Formula  System  Theory  Remark  Result
N vacancy close to the GaN(1-100)/Si₃N₄ interface  depth 1.6 Å in GaN from interface 2, 4 Ga nearest neighbours  TASK  one site in one model; a charge may be bound only by the small cell; the same calculation in HSE06 missed its lab check  Hubbard U of the defect level, U_eff, with q = -2 as the middle charge state -0.16 eV
O interstitial near the amorphous La₂O₃/amorphous SiO₂ interface  z = 3.3 Å into a-La₂O₃ (z = 0 at interface 1), bonding neighbors: q = 0, 3 La + 1 O, and q = -2, 4 La  TASK  one site in one model; the defect moves or rebonds away from this site; not converged with the cell's size; the same calculation in HSE06 missed its lab check  Hubbard U of the defect level, U_eff, with q = -1 as the middle charge state -0.89 eV
O_i near SiO₂/4H-SiC on the polar (0001) and (0001̄) faces (model 3)  0.7 Å into the amorphous SiO2 from interface 1, the Si face, (0001), of 4H-SiC against SiO2, bonded to 1 C + 1 Si at charge +2, bonded to 2 Si at charge -2  HSE06  one site in one model; a charge may be bound only by the small cell; this method missed its lab check  Hubbard U of the defect level, U_eff, with q = 0 as the middle charge state 3.31 eV; Hubbard U of the defect level, U_eff, with q = -1 as the middle charge state 0.14 eV
H_i near the a-SiO₂/1L-MoS₂ interface  interface 2, 0.4 Å deep in monolayer MoS₂, binds 1 O when in charge state +1 and 1 S when in charge state -1  TASK  one site in one model; includes a wider rearrangement of the stack; the same calculation in HSE06 missed its lab check  Hubbard U of the defect level, U_eff, with q = 0 as the middle charge state 0.05 eV
V_In near the In₀.₅Ga₀.₅As/InP(001) interface, with the In₀.₅Ga₀.₅As pseudomorphic  depth 2.2 Å in In₀.₅Ga₀.₅As from interface 1, 4 As nearest neighbours  TASK  one site in one model; the defect moves or rebonds away from this site; the same calculation in HSE06 missed its lab check  Hubbard U of the defect level, U_eff, with q = +2 as the middle charge state -0.54 eV
a Si vacancy near the interface of Al2O3 on Si(001)  1.8 Å into the Si from interface 2, the lower (001) face of Si against Al2O3, at a site bonded to 4 Si  TASK  one site in one model; the defect moves or rebonds away from this site; includes a wider rearrangement of the stack; not converged with the cell's size; the same calculation in HSE06 missed its lab check  Hubbard U of the defect level, U_eff, with q = +1 as the middle charge state -1.79 eV
gallium vacancy near the interface of HfO₂ with the (110) surface of GaAs  5.0 Å from interface 2 on the GaAs side, lower GaAs (110) abutting HfO₂, 4×As coordination  HISS  one site in one model; the defect moves or rebonds away from this site; the same calculation in HSE06 missed its lab check  Hubbard U of the defect level, U_eff, with q = +2 as the middle charge state -0.63 eV; Hubbard U of the defect level, U_eff, with q = +1 as the middle charge state 1.28 eV
O interstitial near the amorphous HfO₂/amorphous InGa₃Zn₂O₈ interface  on the a-HfO₂ side, 0.7 Å from interface 1, bonds: 1 O at charge +2, 2 Hf and 2 Zn at charge -2  r2SCAN  one site in one model; includes a wider rearrangement of the stack; not converged with the cell's size; its depth differs with its charge; the same calculation in HSE06 missed its lab check  Hubbard U of the defect level, U_eff, with q = 0 as the middle charge state 0.56 eV
interstitial O near the interface of amorphous HfO2 on amorphous In2O3  6.8 Å into the amorphous In2O3 from interface 1, bonded to 1 In + 2 O at charge +2, bonded to 4 In at charge -2  TASK  one site in one model; the defect moves or rebonds away from this site; its depth differs with its charge; the same calculation in HSE06 missed its lab check  Hubbard U of the defect level, U_eff, with q = +1 as the middle charge state -0.60 eV
N replacing O near the interface of an amorphous Al₂O₃ layer on amorphous InGa₃Zn₂O₈  0.7 Å deep in the a-Al₂O₃ layer measured from interface 1, bonded to 3 Al  TASK  one site in one model; includes a wider rearrangement of the stack; not converged with the cell's size; an unsure charge correction; its depth differs with its charge; the same calculation in HSE06 missed its lab check  Hubbard U of the defect level, U_eff, with q = +4 as the middle charge state 0.74 eV; Hubbard U of the defect level, U_eff, with q = +3 as the middle charge state -1.90 eV
H interstitial near the amorphous La₂O₃/amorphous HfO₂ interface  5.2 Å from interface 1 in a-HfO₂, bonded to 1 O for q = +1 and to 3 Hf for q = -1  TASK  one site in one model; the H stays a proton, with its electrons on the stack's own atoms; the same calculation in HSE06 missed its lab check  Hubbard U of the defect level, U_eff, with q = 0 as the middle charge state -4.25 eV
silicon vacancy close to the Si(001)/Si₂N₂O interface  7.8 Å from interface 1 into the Si, bonded to 4 Si atoms  HSE06  one site in one model; a nearby site is lower; a lower state of another sort isn't counted; this method missed its lab check  Hubbard U of the defect level, U_eff, with q = +1 as the middle charge state 0.13 eV; Hubbard U of the defect level, U_eff, with q = 0 as the middle charge state 0.73 eV; Hubbard U of the defect level, U_eff, with q = -1 as the middle charge state 0.22 eV
Ga replacing As near the interface of Al₂O₃ on As-terminated GaAs(001)  1.5 Å into the GaAs from interface 2, the lower As-terminated (001) face of GaAs against Al2O3, at a site bonded to 1 Al + 1 As + 2 Ga  TASK  one site in one model; includes a wider rearrangement of the stack; not converged with the cell's size; the same calculation in HSE06 missed its lab check  Hubbard U of the defect level, U_eff, with q = +1 as the middle charge state 0.20 eV; Hubbard U of the defect level, U_eff, with q = 0 as the middle charge state 0.09 eV
interstitial O near the Si(111)/SiO₂ interface  5.6 Å from interface 2 in a-SiO₂, bonded to 2 Si for q = 0 and to 2 Si for q = -2  TASK  one site in one model; the defect moves or rebonds away from this site; its depth differs with its charge; the same calculation in HSE06 missed its lab check  Hubbard U of the defect level, U_eff, with q = -1 as the middle charge state 0.07 eV
self-trapped holes (a peroxide at charge +2) in amorphous In-Ga oxide (In:Ga = 1:5)  on atoms within a few Å of an O site at the top of the valence band, originally bonded to Ga at 1.85 Å, Ga at 1.90 Å, In at 2.23 Å  r2SCAN  a learned potential made the glass; not checked against measurements, and a related check on crystals missed; a single hole may be bound too weakly; one site in one model  effective U of the defect -0.17 eV
interstitial O near the Ge(001)/Al₂O₃ interface  0.5 Å into the Ge from interface 2, the lower (001) face of Ge against Al2O3, bonded to 3 Ge at charge 0, bonded to 1 Al + 2 Ge at charge -2  HISS  one site in one model; includes a wider rearrangement of the stack; the defect moves or rebonds away from this site; not converged with the cell's size; its depth differs with its charge; the same calculation in HSE06 missed its lab check  Hubbard U of the defect level, U_eff, with q = -1 as the middle charge state 0.25 eV
a Ga vacancy near the interface of Al2SiO5 on GaN(0001)  6.1 Å into the GaN from interface 1, the Ga face, (0001), of GaN against Al2SiO5, at a site bonded to 4 N  HISS  one site in one model; the defect moves or rebonds away from this site; not converged with the cell's size; an unsure charge correction; the same calculation in HSE06 missed its lab check  Hubbard U of the defect level, U_eff, with q = +3 as the middle charge state 0.67 eV
V_As near the Al₀.₂₅Ga₀.₇₅As/GaAs(001) interface, with the Al₀.₂₅Ga₀.₇₅As pseudomorphic  5.0 angstroms inside the Al₀.₂₅Ga₀.₇₅As from interface 1, at a site with 1 Al and 3 Ga bonds  HISS  one site in one model; the same calculation in HSE06 missed its lab check  Hubbard U of the defect level, U_eff, with q = +2 as the middle charge state -0.26 eV
N on O's site in amorphous In-Zn oxide (In:Zn = 5:1)  mean over sites  HSE06  a learned potential made the glass; not checked against measurements, and a related check on crystals missed; a single hole may be bound too weakly  effective U of the defect -0.11 eV
O_i in low-density a-InGaZnO₄ (ρ = 5.53 g/cm³)  at a site where it rests at charge 0 as a peroxide ion, with O bonded to Zn at 1.89 Å, In at 2.10 Å, and O bonded to Ga at 1.88 Å, Zn at 2.13 Å  r2SCAN  a learned potential made the glass; not checked against measurements, and a related check on crystals missed; a single hole may be bound too weakly; one site in one model; the holes would rather be in the valence band  effective U of the defect 0.78 eV
Si vacancy near the interface of HfO₂/SiO₂ on Si (001)  Si region, 1.7 Å from its upper (001) boundary with SiO₂ (interface no. 1), 4 Si in the site's first coordination shell  HSE06  one site in one model; a nearby site is lower; a lower state of another sort isn't counted; the defect moves or rebonds away from this site; includes a wider rearrangement of the stack; this method missed its lab check  Hubbard U of the defect level, U_eff, with q = +1 as the middle charge state 0.43 eV; Hubbard U of the defect level, U_eff, with q = 0 as the middle charge state 0.26 eV
extra hydrogen atom in an interstitial position near the boundary between HfO₂/SiO₂ and the (001) face of Si₀.₇₅Ge₀.₂₅ strained to match silicon  0.0 Å into the Si0.75Ge0.25 from interface 1, the upper (001) face of Si0.75Ge0.25 against SiO2, bonded to 1 Ge + 1 Si at charge +1, bonded to 1 Si at charge -1  TASK  one site in one model; the same calculation in HSE06 missed its lab check  Hubbard U of the defect level, U_eff, with q = 0 as the middle charge state 0.06 eV
interstitial O near the interface of SiO2 on the polar faces of Al0.25Ga0.75N  2.4 Å into the Al0.25Ga0.75N from interface 2, the N face, (000-1), of Al0.25Ga0.75N against SiO2, bonded to 2 Al + 2 Ga at charge +2, bonded to 2 Al + 1 Ga at charge -2  TASK  one site in one model; includes a wider rearrangement of the stack; the defect moves or rebonds away from this site; its depth differs with its charge; the same calculation in HSE06 missed its lab check  Hubbard U of the defect level, U_eff, with q = +1 as the middle charge state -0.16 eV; Hubbard U of the defect level, U_eff, with q = 0 as the middle charge state 1.14 eV
N_O substitutional defect near the Al₂O₃/GaN(0001) interface  amorphous Al₂O₃ on GaN(0001) (Ga face), interface no. 1, 2.7 Å from the interface into the Al₂O₃, site with 3 Al nearest neighbours  HISS  one site in one model; includes a wider rearrangement of the stack; not converged with the cell's size; the same calculation in HSE06 missed its lab check  Hubbard U of the defect level, U_eff, with q = 0 as the middle charge state 1.51 eV
O interstitial near the amorphous ZrO₂/amorphous Al₂O₃ interface  z = 2.7 Å into a-ZrO₂ (z = 0 at interface 1), bonding neighbors: q = +2, 1 Al + 1 O, and q = -2, 3 Al  r2SCAN  one site in one model; includes a wider rearrangement of the stack; the defect moves or rebonds away from this site; not converged with the cell's size; its depth differs with its charge; the same calculation in HSE06 missed its lab check  Hubbard U of the defect level, U_eff, with q = 0 as the middle charge state 0.98 eV; Hubbard U of the defect level, U_eff, with q = -1 as the middle charge state -0.53 eV
As-site vacancy near the interface of Al₂O₃ atop As-terminated In₀.₅Ga₀.₅As(001)  d = 9.7 Å from interface 1 on the In₀.₅Ga₀.₅As side, upper In₀.₅Ga₀.₅As (001) face with As termination contacting Al₂O₃, 2×Ga + 2×In coordination  HISS  one site in one model; not converged with the cell's size; the same calculation in HSE06 missed its lab check  Hubbard U of the defect level, U_eff, with q = 0 as the middle charge state -0.05 eV; Hubbard U of the defect level, U_eff, with q = -1 as the middle charge state 0.49 eV
a Ge vacancy near the interface of SiO2 on Si0.75Ge0.25(110) strained to Si  2.6 Å into the Si0.75Ge0.25 from interface 2, at a site bonded to 4 Si  r2SCAN  one site in one model; includes a wider rearrangement of the stack; the defect moves or rebonds away from this site; not converged with the cell's size; the same calculation in HSE06 missed its lab check  Hubbard U of the defect level, U_eff, with q = 0 as the middle charge state 0.74 eV; Hubbard U of the defect level, U_eff, with q = -1 as the middle charge state 0.45 eV
interstitial H near the Ge(111)/GeO₂ interface  1.2 Å from interface 1 in a-GeO₂, bonded to 1 O for q = +1 and to 1 O for q = -1  HISS  one site in one model; the H stays a proton, with its electrons on the stack's own atoms; the same calculation in HSE06 missed its lab check  Hubbard U of the defect level, U_eff, with q = 0 as the middle charge state -0.09 eV
interstitial O in amorphous In-Ga-Zn-O with an In:Ga:Zn atomic ratio of 5:1:6  site average  HSE06 (relaxed in HSE06)  a learned potential made the glass; not checked against measurements, and a related check on crystals missed  effective U of the defect -0.96 eV
vacant O site near the boundary between non-crystalline ZrO₂ and non-crystalline SiO₂  5.7 Å deep in the a-ZrO₂ layer measured from interface 2, bonded to 3 Zr  HISS  one site in one model; a lower structure may be missing; the same calculation in HSE06 missed its lab check  Hubbard U of the defect level, U_eff, with q = +1 as the middle charge state 0.22 eV
Zn on Hf's site near the interface of amorphous HfO2 on amorphous In3GaZn2O8  5.4 Å into the amorphous HfO2 from interface 1, at a site bonded to 6 O  r2SCAN  one site in one model; involves a charge at which the stack's own anions bond to each other; the same calculation in HSE06 missed its lab check  Hubbard U of the defect level, U_eff, with q = -1 as the middle charge state -0.34 eV
N on O's site near the interface of amorphous Al2O3 on amorphous In3GaZn2O8  6.9 Å into the amorphous In3GaZn2O8 from interface 1, at a site bonded to 1 Ga + 1 In + 2 Zn  HISS  one site in one model; includes a wider rearrangement of the stack; not converged with the cell's size; the same calculation in HSE06 missed its lab check  Hubbard U of the defect level, U_eff, with q = +2 as the middle charge state 0.33 eV; Hubbard U of the defect level, U_eff, with q = +1 as the middle charge state -0.04 eV; Hubbard U of the defect level, U_eff, with q = 0 as the middle charge state -0.98 eV